Simulation summary

CaCo₂In₉ (P6/mmm)
functional: r²SCAN
DOS at the Fermi level: 0.31 per eV per atom

Ni₈PtRh₆ (P-1)
functional: r²SCAN
electronic density of states N(E_F) with SO coupling: 1.04 per eV per atom
cohesion energy calculated with SO coupling: 4.88 eV/atom